Calculated properties

formula & space group & case & method & remark & result \\
\hline
amorphous 1:1:4 indium-gallium-zinc oxide & - & O atom (neighbours Zn at 1.91 Å (which has 4 O), Zn at 1.96 Å (4 O), In at 2.03 Å (2 O); 3.4 Å from the defect) at an O vacancy holding one H (charge 0; as H on metal; the missing O was bonded to 1 In and 2 Zn; nearest metals Zn at 1.8 Å, Zn at 1.9 Å, In at 2.5 Å, Zn at 2.8 Å and In at 3.0 Å) & HSE06 on r²SCAN geometries & not checked against measurements; a learned potential made the glass; this form is never the stable one in HSE06 & ¹⁷O isotropic hyperfine coupling constant -37.3 MHz; smallest-magnitude ¹⁷O A-tensor principal component -17.2 MHz; ¹⁷O HFC tensor principal value of intermediate magnitude -17.6 MHz; largest-magnitude principal value of the ¹⁷O hyperfine tensor -76.9 MHz \\
hydroxylated h-La2O3(0001) slab carrying 10.0 OH groups per nm² & - & band of the O-H stretch of hydrogen-bonded OH bonded to two La (one mode per cell) at the reacting site before the step O-H* + MoO2Cl2 → O-MoO2Cl* + HCl, slab model with a cell area of 1.2 nm² & DFT (PBEsol) & one of several forms of this termination & ⟨d⟩ of the stretching bonds 0.985 Å \\
Ge & - & Fe at an interstitial site, at the measured lattice, charge +1, spin 3/2, about C3v symmetry, nucleus: Ge with 4 Ge at 2.43 to 2.49 Å and 1 Fe at 2.57 Å, 2.57 Å from the atom with the most spin & PBEsol on HSE06 geometries & the isotropic part lacks core polarization & a_iso(⁷³Ge) 0.39 MHz; anisotropic ⁷³Ge hyperfine coupling constant b (A∥ = a + 2b) 0.40 MHz \\
amorphous SiOCN with 11% H (modelled as Si40O40N18C10H14) & - & reaction Si-C + HBr → Si-Br + H-C of one molecule with one Si-C bond, at one 1.98 Å bond picked for a low transition state and for a low product, with the attacked Si bonded to 2 O, 1 N and 1 C, and the leaving C to 2 H and 2 Si at angles of 97°, 109° and 140° to the bond & r²SCAN+rVV10 & the glass is a bond-switching model & calculated band gap Eg at Γ of the pristine host (no molecule present) 4.68 eV; calculated Γ-point electronic gap of the cell in the initial state (molecule in place, not yet reacted) 4.67 eV; calculated band gap Eg at Γ for the transition structure 3.35 eV; calculated band gap Eg of the simulation cell (Γ point, product) 4.77 eV \\
monoclinic ZrO2 & - & complex formed by Sr substituting for Zr and Cl substituting for O, charge -2, spin 1/2, on the O site with 3 Zr at a mean 2.09 Å, about C1 symmetry, nucleus: Sr with 6 O at 2.28 to 2.52 Å and 1 Cl at 2.74 Å, part of the defect, 3.64 Å from the atom with the most spin & HSE06 hybrid DFT & the isotropic part lacks core polarization & principal HFCC A(⁸⁷Sr), smallest in magnitude 0.16 MHz; ⁸⁷Sr principal hyperfine coupling constant of intermediate magnitude 0.35 MHz; strontium-87 hyperfine tensor eigenvalue with the largest absolute value 0.43 MHz \\
gas-phase reaction MoO2(OH)Cl + H2O → MoO2(OH)2 + HCl & - & - & PW6B95-D3(BJ)//ωB97X-D3(BJ) & the same calculation in ωB97M-V missed its lab check on activation energies & H(TS) − H(separated reactants) at 298 K on the singlet (S = 0) surface 46.1 kJ/mol \\
reaction Hf(MeCp)2(NH3)* → Hf(MeCp)(NH3)* + (MeCp)* on Hf/N-terminated HfN(100) & - & - & RPBE//rev-vdW-DF2 & this method puts whole depositions too far uphill & reaction energy at infinite separation of the adsorbed species -1.01 eV \\
amorphous In-Ga oxide (In:Ga = 1:2) & - & O atom (of a hydroxyl; neighbours Ga at 1.91 Å (which has 4 O), Ga at 2.27 Å (6 O), In at 2.59 Å (6 O); H at 0.994 Å; 0.99 Å from the defect) at an O vacancy holding two H (charge +2; as one H on metal and a hydroxyl; the missing O was bonded to 2 In and 1 Ga; nearest metals Ga at 1.9 Å, In at 2.3 Å, In at 2.4 Å, In at 3.4 Å and Ga at 3.5 Å) & HSE06 on r²SCAN geometries & such values missed their lab check; a learned potential made the glass; includes a lasting rearrangement of the glass & NQCC C_Q for ¹⁷O 5.53 MHz; ηQ 0.50 \\
diamond (C) & - & Co on a lattice site, q = -2, S = 3/2, without phonon–carrier scattering, n_def = 1×10²⁰ cm⁻³ & PBEsol (partly with r²SCAN force constants) + T-matrix and Boltzmann transport & the same calculation in r2SCAN missed its lab check on dopants that give free carriers; leaves out scattering by the defect's spin or reorientation; from a small supercell, whose images affect the defect strongly & mode-averaged phonon-defect scattering rate at 4 THz with only the interatomic force constants (IFCs) perturbed 0.22 ns⁻¹; mode-averaged phonon-defect scattering rate at 6 THz with only the interatomic force constants (IFCs) perturbed 1.2 ns⁻¹; mode-averaged phonon-defect scattering rate at 8 THz with only the interatomic force constants (IFCs) perturbed 4.2 ns⁻¹; mode-averaged phonon-defect scattering rate at 12 THz with only the interatomic force constants (IFCs) perturbed 53 ns⁻¹; mode-averaged phonon-defect scattering rate at 16 THz with only the interatomic force constants (IFCs) perturbed 190 ns⁻¹; mode-averaged phonon-defect scattering rate at 24 THz with only the interatomic force constants (IFCs) perturbed 97 ns⁻¹ \\
Ta4N5 & I4/m & In on Ta's site & PBEsol on r²SCAN geometries & not checked against measurements & heat of solution of indium (references: bulk In and bulk Ta) 4.90 eV \\
amorphous Hf2Si2O5N2 network & - & reaction Hf-O + HBr → Hf-Br + H-O of one molecule with one Hf-O bond, lowest located in a site search for this bond type & r²SCAN on r²SCAN+rVV10 geometries & the same calculation in r2SCAN+rVV10 missed its lab check on reaction energies; a learned potential made the glass; the search is unsure in glasses with a metal; the attacked bond doesn't fully break & reaction energy relative to the gas-phase molecule and the pristine glass (negative = exothermic) -0.84 eV \\
amorphous In-Ga-Zn oxide (In:Ga:Zn = 4:1:1) & - & O atom (bonded to 4 In; 3.87 Å from the defect) at interstitial H (charge -1; as a hydroxyl; nearest metals In at 2.6 Å, In at 2.7 Å, In at 2.7 Å, In at 2.7 Å and In at 2.7 Å) & HSE06 on r²SCAN geometries & such values missed their lab check; a learned potential made the glass; the structure isn't a minimum in HSE06; it may ionize in a larger cell; metals trap two of the electrons, and in HSE06 such forms are almost never as stable as charge +1 & NQCC C_Q for ¹⁷O -3.50 MHz \\
Al3Sc & Pm-3m & L1_2 structure, at 4 GPa hydrostatic pressure, uniaxial tension along [111], other stresses relaxed, stress and strain measured from the pressurized state & r2SCAN meta-GGA & - & lateral strain in the [1-10] direction at 15% elongation -1.5 % \\
amorphous In-Ga-Zn oxide (In:Ga:Zn = 10:1:1) & - & O atom (bonded to 4 In; 3.28 Å from the defect) at interstitial H (charge -1; as H on metal; nearest metals Ga at 1.6 Å, In at 2.9 Å, In at 3.1 Å, Zn at 3.2 Å and In at 3.3 Å) & LAK on r²SCAN geometries & such values missed their lab check; a learned potential made the glass; the structure isn't a minimum in HSE06; usually not the lowest form at this charge & NQCC C_Q for ¹⁷O -2.55 MHz \\
bare AlN(10-10) & - & surface N atom (bonded to 3 Al, and to Si of the adsorbate; 0.1 Å above the adsorbate-free surface's top heavy atom) beside intact adsorbed SiHCl3, coverage 1.08 per nm² & r²SCAN ΔSCF on r²SCAN+rVV10 geometries & its lab check passed, but had no case like this; partly dissociated, with a bond stretched by over 18%; at best metastable, as a reacted form is lower & N 1s core ionization energy (relative to the vacuum level of the surface with no adsorbate, calibrated using one experimental peak) 402.27 eV; N 1s CLS relative to the substrate component 1.16 eV; initial-state N 1s chemical shift referenced to the substrate signal 0.96 eV; final-state relaxation term in BE(N 1s) − BE(substrate N 1s) 0.20 eV \\
I adatom on Ir(111) already carrying 7.8 CO species/nm² & - & periodic surface cell of 1.03 square nanometres & r²SCAN+rVV10//rev-vdW-DF2 & the same calculation in rev-vdW-DF2 missed its lab check on clean surfaces; the layer rearranges into a higher form than its reference, and a lower one may exist & E_ads (negative if bound) -2.95 eV; change in adsorption energy relative to the clean surface (positive = weaker binding) 0.40 eV \\
GaAs & - & complex formed by Te substituting for As and Mg substituting for Ga, ground-state configuration in each charge state & DD-r²SCAN & - & minimum principal component of the elastic dipole tensor for q = 0 (positive = expansive) 7.4 eV; intermediate eigenvalue of the elastic dipole tensor in charge state 0 (positive for lattice expansion) 9.5 eV; elastic dipole tensor, max. principal value (q = 0, > 0 for expansion) 9.5 eV \\
otherwise clean Ge(001)-2×1 & - & reaction CH3* + H* → CH4(g) (recombinative desorption) at facing atoms of two dimer rows (Ge-CH3 and Sn-H), 2.56 nm² cell & RPBE//r²SCAN+rVV10 & r2SCAN+rVV10 missed its lab check on barriers & activation energy 1.76 eV; activation energy of the reverse reaction starting from the adsorbed products 2.05 eV \\
bare rutile SnO2(110) & - & ordered monolayer of the thiol C10H5F17S (R-SH → RS* + H*, R = 1H,1H,2H,2H-perfluorodecyl, H* on a surface anion), 3.11 molecules per nm², 2 per cell & rev-vdW-DF2 & this kind of calculation missed its lab check; sensitive to the slab's thickness; such tilts were far too large & average tilt of the tails away from the perpendicular to the surface 34 deg \\
Ti-for-Se substitution in a freestanding monolayer of InSe & - & - & r²SCAN+rVV10 with spin–orbit coupling & the same atoms are lower as another defect; such values missed their lab check & (2+/+) thermodynamic transition level above the valence band edge -0.76 eV; (2+/+) thermodynamic transition level below the conduction band edge 2.81 eV; vacuum-referenced (+2/+1) charge transition level -7.00 eV; (+/0) thermodynamic transition level above the valence band edge 0.66 eV; (+/0) thermodynamic transition level below the conduction band edge 1.39 eV; vacuum-referenced (+1/0) charge transition level -5.58 eV \\
the reaction Ru(cymene)(tmm)* → Ru(tmm)* + cymene* on Ru(0001) precovered with 3.8 NH per nm² & - & 1.59 nm² cell, cymene: p-cymene, tmm: trimethylenemethane & r²SCAN+rVV10//rev-vdW-DF2 & the same calculation in rev-vdW-DF2 missed its lab check on clean surfaces' barriers; the path may rise further; any barrier to entering the layer is left out; only an estimate, as no saddle converged & TS energy vs. gas-phase reactant -0.20 eV \\
amorphous InGaZnO4 surface model (OH coverage = 6.9 nm⁻²) & - & band of the Si-O stretch of OH bonded to Si (mixed with the bend of OH bonded to two Zn; one mode per cell) at the reacting site after the step O-SiH2(NEt2)* + H2O → O-SiH2(OH)* + HNEt2 (earlier: SiH2(NEt2)2 binds at O-H and loses NEt2 as HNEt2), slab model with a cell area of 1.2 nm² & r²SCAN+rVV10 & one small patch, and a learned potential made the glass; the product may have lower forms & ⟨d⟩ of the stretching bonds 1.629 Å; Cartesian force constant of the bonded pair projected onto the bond axis 26.7 eV/Å²; band composition (share of the assigned motion) 36 % \\
complex of a regular Si–Si bond and added N close to the Si(001)–SiO2 interface (structural model 3) & - & 1.6 Å from interface 1 on the Si side & r2SCAN meta-GGA & one site in one model; a metastable level in HSE06; its rebonding leaves an atom further out short of a bond; the same calculation in HSE06 missed its lab check & thermodynamic charge-state transition energy (0/-1) from the top of the silicon valence band 0.51 eV \\
initially unpassivated ZrN(100) with hydrogen adsorbed to an areal density of 4.8 atoms/nm² & - & removal of one surface atom as Zr(g), in-plane supercell area: 0.84 nm2 & RPBE//r²SCAN+rVV10 & not checked against measurements; a rebuilt layer, which a real surface needn't reach; an upper bound & ΔE_removal at the most favorable site found, with any ligands drawn from the surface 8.52 eV \\
GaP & - & Be substituting for Ga, ground-state configuration in each charge state & DD-r²SCAN & not checked against measurements & Ω_rel for q = -1 with EF at the valence-band maximum -10.9 Å3; V_rel (q = -1, EF = CBM) -8.1 Å3; strain derivative of the defect formation energy, dE_f/dε, for biaxial tension in the (001) plane, q = -1, EF at the VBM 71 meV/%; linear coefficient of E_f(ε) for uniaxial stress in the [110] direction, ε > 0 in tension, charge state -1, εF at the VBM 35 meV/% \\
amorphous In-Zn oxide (In:Zn = 1:3) & - & Zn atom (bonded to 4 O; 1.95 Å from the defect) at an O vacancy (charge +2; the missing O was bonded to 1 In and 4 Zn; nearest metals Zn at 2.0 Å, Zn at 2.1 Å, Zn at 2.3 Å, In at 2.4 Å and Zn at 3.0 Å) & r2SCAN meta-GGA & such values missed their lab check; a learned potential made the glass; includes a lasting rearrangement of the glass & ⁶⁷Zn quadrupolar coupling constant C_Q -20.5 MHz; ηQ 0.69 \\
amorphous 1:4:1 indium-gallium-zinc oxide & - & O atom (neighbours Ga at 1.93 Å (which has 3 O), Ga at 1.93 Å (4 O), Zn at 1.96 Å (4 O), In at 2.53 Å (6 O); 2.78 Å from the defect) at an O vacancy holding one H (charge +1; as H on metal; the missing O was bonded to 1 In, 2 Ga and 1 Zn; nearest metals Ga at 1.8 Å, In at 2.3 Å, Ga at 2.8 Å, Zn at 2.9 Å and Zn at 3.2 Å) & LAK on r²SCAN geometries & such values missed their lab check; a learned potential made the glass; the sign means little, as η is near 1 & NQCC C_Q for ¹⁷O -2.68 MHz; ηQ 0.97 \\
bare (010) β-Ga2O3 & - & C atom (bonded to 3 H and N; 2.6 Å above the adsorbate-free surface's top heavy atom; one of 5 alike) of intact adsorbed HfCp(NMe2)3, θ = 0.73 nm⁻² & r²SCAN ΔSCF on r²SCAN+rVV10 geometries & not checked against measurements; the surface is metastable, as it has a lower form; partly dissociated, with a bond stretched by over 18%; a bond of the surface opens & shift in C 1s core-electron binding energy (CEBE) from C coordinated to 3 H and one N in an isolated HfCp(NMe2)3 molecule 0.61 eV; initial-state C 1s binding-energy shift vs. C bound to 3 H and N in gas-phase CpHf(NMe2)3 1.59 eV; screening part of the carbon 1s core-level shift measured from C with 3 H and one N as bonded neighbours in CpHf(NMe2)3 vapour -0.98 eV \\
gaseous PCl2(hmds) & - & name: (bis(trimethylsilyl)amino)dichlorophosphine & binary-encounter-Bethe (BEB) theory on Hartree-Fock orbitals with an ωB97M-V threshold & not checked against measurements & total ionization cross section at an incident electron energy of 10 eV 0.174 Å²; total ionization cross section at an incident electron energy of 12 eV 0.704 Å²; total ionization cross section at an incident electron energy of 15 eV 3.44 Å²; total ionization cross section at an incident electron energy of 20 eV 11.3 Å²; total ionization cross section at an incident electron energy of 30 eV 22.6 Å²; total ionization cross section at an incident electron energy of 50 eV 31.7 Å² \\
amorphous gallium-zinc oxide (2:1 Ga:Zn) & - & O atom (neighbours Ga at 1.84 Å (which has 4 O), Ga at 1.86 Å (4 O), Zn at 1.96 Å (4 O)), defect-free, melt-quenched sample 5, broadened by 1 eV, energy scale aligned to the experimental peak of ZnO & r²SCAN with a full core hole & not checked against measurements; a learned potential made the glass & O K-edge absorption intensity at the top of peak 1 of 2 (as a cross section) 1.04 Mb; O K-edge XAS intensity at the top of peak 2 of 2 (as a cross section) 1.12 Mb \\
single-layer MoS2 with one upper-sublayer S vacancy per 16 upper-sublayer S atoms & - & etch step CH3F(g) → CH3 (near the surface, with no covalent bond to it) + F (on 2 Mo) (CH3F breaking its C-F bond), lateral cell size: 1.40 nm² & transition-state theory on HSE06-D3(BJ)//r²SCAN+rVV10 & not checked against measurements & log10 of the reaction rate per free site in s⁻¹ from the gas phase at 1 Torr and 25 °C -14.0; log10 of the reaction rate per free site in s⁻¹ from the gas phase at 1 Torr and 250 °C -6.6; log10 of the reaction rate per free site in s⁻¹ from the gas phase at 1 Torr and 600 °C -2.3; log10 of the rate constant in s⁻¹ for reaction from the adsorbed state at 25 °C -8.5; log10 of the rate constant in s⁻¹ for reaction from the adsorbed state at 250 °C 0.2 \\
diamond cubic Si & Fd-3m & S on Si's site next to interstitial Ni, charge +1, spin 1/2, about C1 symmetry, nucleus: Si with 4 Si at 2.35 to 2.36 Å, 4.64 Å from the atom with the most spin & PBEsol on HSE06 geometries & - & Voronoi atomic spin population ρ 0.019 electrons \\